Computed values

monoclinic HfO2 (P21/c, No. 14), F–La defect pair (FO–LaHf), charge -1, spin 1/2, on the O site with 3 Hf at a mean 2.08 Å, about C1 symmetry, nucleus: La with 6 O at 2.22 to 2.43 Å and 1 F at 2.34 Å, part of the defect, 4.23 Å from the atom with the most spin by r2SCAN on HSE06 geometries (remark: hardly checked against measurements for such a metal; this charge is never the stable one; the isotropic part lacks core polarization) → isotropic ¹³⁹La hyperfine coupling a -0.40 MHz, axial ¹³⁹La hyperfine coupling b (A∥ = a + 2b) 0.20 MHz
Si2CN4 (Aea2), interstitial Mo by r2SCAN (remark: the spin is unsure; a lower state may be missing) → unpaired electrons (charge +3) 3, unpaired electrons (charge +2) 0.0, unpaired electrons (charge +1) 1, unpaired electrons (charge 0) 0.0, unpaired electrons (charge -1) 1, unpaired electrons (charge -2) 2
substitutional S on the Te site in freestanding GaTe monolayer by dielectric-dependent range-separated hybrid r2SCAN (remark: the defect holds the carrier little better than the perfect sheet does; such values missed their lab check) → transition level above valence band (+1/0) 0.06 eV, transition level below conduction band (+1/0) 2.78 eV, transition level relative to the vacuum level (+1/0) -6.03 eV
shorted metal-ferroelectric-metal structure of Pca2_1 Hf0.5Zr0.5O2(001) with Mo(110) as top and bottom electrodes, 8 cation planes thick, ordered alloy, bcc Mo strained to fit the film, abrupt single-domain model, polarization counted from cubic fluorite, with Zn in place of all the outermost cations and 1 O removed for each outermost cation at its top interface, polarized away from the top interface, at the interface that the polarization points toward by r2SCAN+rVV10 (remark: not checked against measurements; the film reconstructed here) → areal density of contacts from the film's O to the electrode's Mo 11.4 per nm², shortest length of contacts from the film's O to the electrode's Mo 2.10 Å, mean length of contacts from the film's O to the electrode's Mo 2.17 Å, areal density of contacts from the film's Hf to the electrode's Mo 13.9 per nm², shortest length of contacts from the film's Hf to the electrode's Mo 2.79 Å, mean length of contacts from the film's Hf to the electrode's Mo 3.29 Å
a-In–Ga–Zn–O with cation ratio In:Ga:Zn = 1:3:6, Ga atom (bonded to 4 O; 3.36 Å from the defect) at an O vacancy holding one H (charge -1; as H on metal; the missing O was bonded to 1 Ga and 3 Zn; nearest metals Zn at 1.7 Å, Ga at 1.8 Å, Zn at 2.1 Å, Zn at 2.1 Å and Ga at 3.4 Å) by LAK on r2SCAN geometries (remark: such values missed their lab check; a learned potential made the glass; it may ionize in a larger cell; metals trap two of the electrons, and in HSE06 such forms are almost never as stable as charge +1) → quadrupole coupling C_Q of ⁷¹Ga 6.1 MHz
NH3* → NH2* + H* on Mo(321) precovered with 1.2 C6H6/nm², surface cell area 1.67 nm² by rev-vdW-DF2 (remark: this method missed its lab check on clean surfaces' barriers) → activation barrier from the adsorbed reactant 0.61 eV, reverse activation barrier from the separately adsorbed products 2.02 eV
a-In–Ga–Zn–O with cation ratio In:Ga:Zn = 1:4:1, In atom (bonded to 6 O; to 5 O without the defect; 3.04 Å from the defect) at an O vacancy (charge +2; the missing O was bonded to 2 Ga and 1 Zn; nearest metals Zn at 2.0 Å, Ga at 2.3 Å, Ga at 2.6 Å, In at 3.0 Å and Ga at 3.7 Å) by r2SCAN (remark: not checked against measurements; a learned potential made the glass; includes a lasting rearrangement of the glass; without the cell's charged background, about 0.2 eV higher per unit of positive charge; with the core hole its sign may differ) → initial-state In 1s binding-energy shift (relative to its element's mean in the defect-free film) 0.12 eV, initial-state In 1s binding-energy shift (relative to the same atom without the defect) -0.09 eV
hexagonal La2O3 (P-3m1), Ge on La's site next to interstitial O, charge 0, spin 1/2, about C1 symmetry, nucleus: La with 7 O at 2.36 to 2.72 Å, 2.63 Å from the atom with the most spin by DD-PBE0 on HSE06 geometries (remark: this charge is never the stable one; the isotropic part lacks core polarization) → isotropic ¹³⁹La hyperfine coupling a -10.8 MHz, axial ¹³⁹La hyperfine coupling b (A∥ = a + 2b) -1.06 MHz
amorphous Ga-Zn oxide (Ga:Zn = 2:1), O atom (bonded to 3 Ga; 2.84 Å from the defect) at an O vacancy holding two H (charge 0; as two H on metals; the missing O was bonded to 3 Ga; nearest metals Ga at 1.8 Å, Ga at 2.1 Å, Ga at 2.2 Å, Zn at 3.4 Å and Ga at 3.5 Å) by r2SCAN (remark: such values missed their lab check; a learned potential made the glass) → quadrupole coupling C_Q of ¹⁷O 5.38 MHz, field-gradient asymmetry η 0.82
MoCl5 on Si-terminated tetragonal MoSi2(112) in the presence of preadsorbed iodine (5.6 × 10¹⁴ atoms/cm²), surface cell area 1.24 nm² by RPBE//rev-vdW-DF2 (remark: the same calculation in rev-vdW-DF2 missed its lab check on clean surfaces; the surface itself rearranges; the layer rearranges into a higher form than its reference, and a lower one may exist; the search may have missed a lower arrangement of the layer) → adsorption energy (negative if bound) 0.84 eV
reaction Ir(EtCp)(chd)* → Ir(cyclo[C(CHCH3)CHCHCHCH])(chd)* + H* on Ir(211) precovered with 5.5 H per nm², 1.82 nm² cell, chd: 1,3-cyclohexadiene by harmonic transition-state theory on rev-vdW-DF2 (remark: this method missed its lab check on clean surfaces' barriers; an adsorbate's ring lies on the surface, and has nearly left its metal; may be too fast, as any rise to the separated fragments isn't counted) → log10 of the forward rate constant in s⁻¹ (200 °C) 5.9, log10 of the forward rate constant in s⁻¹ (300 °C) 7.0, log10 of the forward rate constant in s⁻¹ (400 °C) 7.9
h-BN-like GaN with 4.17% Dy substitution on the cation sublattice, layers constrained to be planar, stress-free, Ga46Dy2N48 SQS supercell, one configuration by HSE06 on r2SCAN+rVV10 geometries (remark: not checked against measurements) → energy relative to the wurtzite phase 457.8 meV per formula unit
ordered Hf0.5Zr0.5O2 (P21, No. 4), Rh-on-Hf substitution (RhHf), ordered alloy, elemental reference states for all atomic chemical potentials by HSE06 (remark: an unsure finite-size correction; a hybrid suits this metal reservoir poorly; not checked against measurements) → formation energy with Fermi level at valence band top (charge -5) 29.21 eV
beta-Si3N4 (P63/m, No. 176), Mg–Si defect pair (MgSi–SiN), charge +3, on the N site with 3 Si at 1.73 to 1.74 Å, atom: N with 4 Si at 1.84 to 1.90 Å, 4.5 Å from the defect by r2SCAN ΔSCF (remark: such values missed their lab check) → core-level N 1s binding-energy shift (relative to the same site in the perfect crystal) 2.78 eV, core-level N 1s binding-energy shift (relative to the mean over N's sites in the perfect crystal) 2.88 eV, initial-state part of the N 1s shift (relative to the same site in the perfect crystal) 3.01 eV, final-state (screening) part of the N 1s shift (relative to the same site in the perfect crystal) -0.23 eV
EtOH adsorbed on AlN(10-10), with one OH on each top Al and one H on each top N, coverage 1.08 per nm², intact by r2SCAN+rVV10 (remark: the surface is metastable, as it has a lower form) → net Bader charge on the adsorbate -0.01 e, vacuum level shift on adsorption -0.23 eV
4H-SiC (P63mc), Sc on Si's site next to interstitial O, 4H polytype, charge +1, spin 1, on the quasi-cubic site of Si, about C1 symmetry, nucleus: Si with 4 C at 1.85 to 1.88 Å, 3.76 Å from the atom with the most spin by DD-PBE0 on HSE06 geometries (remark: the ground state is unsure; the isotropic part lacks core polarization) → isotropic ²⁹Si hyperfine coupling a 10.6 MHz, axial ²⁹Si hyperfine coupling b (A∥ = a + 2b) -0.58 MHz
a-In–Ga–Zn–O with cation ratio In:Ga:Zn = 1:2:1, In atom (neighbours O at 2.08, 2.16, 2.17, 2.23 and 2.27 Å; nearest metal Ga at 2.93 Å; 3.03 Å from the defect) at an O vacancy (charge +2; the missing O was bonded to 1 In, 1 Ga and 1 Zn; nearest metals Ga at 1.9 Å, Zn at 2.1 Å, In at 3.0 Å, In at 3.1 Å and In at 3.4 Å) by r2SCAN (remark: such values missed their lab check, which had only other elements; a learned potential made the glass; the structure isn't a minimum in HSE06; includes a lasting rearrangement of the glass) → quadrupole coupling C_Q of ¹¹⁵In 304 MHz, field-gradient asymmetry η 0.62
cubic C (Fd-3m, No. 227), Be–O defect pair (BeC–OC), charge -1, spin 1/2, about Cs symmetry, nucleus: C with 3 C at 1.48 to 1.49 Å, with the most spin by r2SCAN on HSE06 geometries → net spin on the atom (in its Voronoi cell) 0.675 electrons
alpha-Al2O3 (R-3c, No. 167), C–Y defect pair (CO–YAl), charge -1, spin 1/2, about C1 symmetry, nucleus: O with 4 Al at 1.85 to 1.96 Å, 2.65 Å from the atom with the most spin by HSE06 → isotropic ¹⁷O hyperfine coupling a -23.8 MHz, axial ¹⁷O hyperfine coupling b (A∥ = a + 2b) -4.28 MHz, quadrupole coupling eQVzz/h of ¹⁷O 2.11 MHz, field-gradient asymmetry η 0.48, net spin on the atom (in its Voronoi cell) 0.029 electrons, net s spin on the atom (in its PAW sphere) 0.003 electrons
amorphous SiO2 with 4.1 OH per nm², band of the bend of OH bonded to Si (mixed with the motion of the slab's own bonds; Si-O stretch of OH bonded to Si; the 2nd highest in wavenumber of 3 such; one mode per cell) at the reacting site before the step O-H* + SiMe2(NMe2)2 → O-SiMe(NMe2)2* + CH4, 1.5 nm² cell by rev-vdW-DF2 (remark: not checked against measurements; one small patch, and a learned potential made the glass; less sure, as it couples to atoms that were held) → infrared intensity (per cell, field normal to the surface) 62 km/mol
Σ9 (771)/(-5-57)[1-10] asymmetric tilt grain boundary in rock-salt MgO by r2SCAN (remark: not checked against measurements) → grain boundary energy 2.674 J/m², excess volume per area 0.63 Å
process HCl + Ge(OH)(GeH3)2(OGeH3) → GeH3(OH) + GeCl(OH)(GeH3)2 in the aqueous phase, undissociated solutes at 1 mol L⁻¹ in pure water, no explicit solvent molecules by PBE0-D3(BJ)/SMD//B3LYP-D4 (remark: checked against only a few measurements) → Gibbs energy of reaction at 25 °C -57.6 kJ/mol
CuAu-type In0.5Ga0.5As, S–H defect pair (S_{As}–H_{i}), In and Ga in alternate (001) planes (the real alloy is mostly random), charge 0, atom: S with 1 Ga at 2.36 Å and 2 In at 2.57 Å, part of the defect by r2SCAN → Bader charge of S (ground state) -0.85 e
P6₃mc phase of ZnO with 1.39% of its zinc atoms replaced by phosphorus (5.9×10²⁰ cm⁻³), neutral dopants in a periodic supercell, lattice constants fixed at the undoped r2SCAN values, 3m site symmetry, without SOC by r2SCAN (remark: not checked against measurements) → Fermi level above the conduction band edge (undoped host with as many electrons in jellium) 1.481 eV